First-principles data

When amorphous germanium-arsenic-tellurium (15 at.% Ge, 16 at.% As and 69 at.% Te) is calculated with r2SCAN+rVV10 (remark: a learned potential made the glass; this method failed its lab check; its conductivities tend to be low), the Allen-Feldman thermal conductivity (100 K) is 0.122 W/(m K), the Allen-Feldman thermal conductivity (150 K) is 0.126 W/(m K), the Allen-Feldman thermal conductivity (200 K) is 0.127 W/(m K), the Allen-Feldman thermal conductivity (250 K) is 0.128 W/(m K), the Allen-Feldman thermal conductivity (400 K) is 0.129 W/(m K) and the Allen-Feldman thermal conductivity (500 K) is 0.129 W/(m K).

When a-In-Sn-Ga-W-O (cation ratio In:Sn:Ga:W = 41:23:19:17) is calculated with r2SCAN+rVV10 (remark: a learned potential made the glass; this method failed its lab check; its conductivities tend to be low), the Allen-Feldman thermal conductivity (100 K) is 0.400 W/(m K), the Allen-Feldman thermal conductivity (150 K) is 0.524 W/(m K), the Allen-Feldman thermal conductivity (200 K) is 0.610 W/(m K), the Allen-Feldman thermal conductivity (250 K) is 0.669 W/(m K), the Allen-Feldman thermal conductivity (400 K) is 0.764 W/(m K) and the Allen-Feldman thermal conductivity (500 K) is 0.794 W/(m K).

When amorphous germanium-tellurium-selenium (31 at.% Ge, 56 at.% Te and 13 at.% Se) is calculated with r2SCAN+rVV10 (remark: a learned potential made the glass; this method failed its lab check; its conductivities tend to be low), the Allen-Feldman thermal conductivity (100 K) is 0.127 W/(m K), the Allen-Feldman thermal conductivity (150 K) is 0.132 W/(m K), the Allen-Feldman thermal conductivity (200 K) is 0.134 W/(m K), the Allen-Feldman thermal conductivity (250 K) is 0.135 W/(m K), the Allen-Feldman thermal conductivity (400 K) is 0.136 W/(m K) and the Allen-Feldman thermal conductivity (500 K) is 0.136 W/(m K).

We ran r2SCAN+rVV10 on a-Si₀.₅₈₂N₀.₄₁₈:H (21 at.% H, 2.543 g/cc) (remark: a learned potential made the glass; this method failed its lab check; its conductivities tend to be low) and found that its Allen-Feldman thermal conductivity (600 K) is 1.10 W/(m K).